Computed values

Calculations on an O atom (bonded to 2 In and 1 Ga; to 2 In and 2 Ga without the defect; 3.83 Å from the defect) at an O vacancy holding one H (charge +1; as H on metal; the missing O was bonded to 2 In and 1 Ga; nearest metals Ga at 1.9 Å, In at 2.2 Å, In at 2.4 Å, Ga at 3.0 Å and Ga at 3.4 Å) in amorphous InGaO_x (In/Ga = 1/2) with r2SCAN meta-GGA (remark: such values missed their lab check; a learned potential made the glass) yield a quadrupole coupling C_Q of ¹⁷O of 4.04 MHz and a field-gradient asymmetry η of 0.60. With r2SCAN meta-GGA, we obtain for polar orthorhombic (Pca21) Hf0.5Zr0.5O2 with Lu on 12.5% of the cation sites and compensating vacancies on 3.12% of the O sites (stress-free, one quasi-random Hf14Zr14Lu4O62 cell) a mean static permittivity (at fixed strain) of 24.7, a static permittivity along the long axis a (at fixed strain) of 20.5, a static permittivity along b (at fixed strain) of 24.6 and a static permittivity along the polar axis c (at fixed strain) of 28.8. With r2SCAN meta-GGA, we obtain for an In atom (bonded to 6 O; 3.08 Å from the defect) at interstitial H (charge +1; as a hydroxyl; nearest metals Zn at 2.4 Å, In at 2.6 Å, Ga at 2.7 Å, In at 3.1 Å and In at 3.1 Å) in a-InGaZnO (In:Ga:Zn = 3:1:1) (remark: such values missed their lab check, which had only other elements; a learned potential made the glass) a quadrupole coupling C_Q of ¹¹⁵In of 272 MHz and a field-gradient asymmetry η of 0.54. With transition-state theory on ωB97M-V//r2SCAN+rVV10, we obtain for the reaction [C2H4S2]H* + MoO2Cl2 → [C2H4S2]MoO2Cl* + HCl at a full inhibitor layer of 1,2-ethanedithiol (bound by ethanedithiol + NH2* → C2H5S2* + NH3; 3.4 per nm²) on amorphous Si3N4 film surface with NH2 and NH site densities of 4.3 and 4.3 nm⁻², respectively (1.16 nm² cell, gas at 10 Pa) (remark: not checked against measurements; its edge-sharing tetrahedra may be unusually reactive; one patch of a glass that a learned potential made; the reference layer relaxed to a lower form; the slab has a lower form; with estimated vibrations) a Arrhenius activation energy of the reaction from the adsorbed state (400 °C) of 1.09 eV, a log10 of the rate constant of the reaction from the adsorbed state in s⁻¹ (400 °C) of 5.0, a log10 of the reverse rate constant in s⁻¹ (400 °C) of 7.5 and a log10 of the reaction probability per collision (400 °C) of -7.7.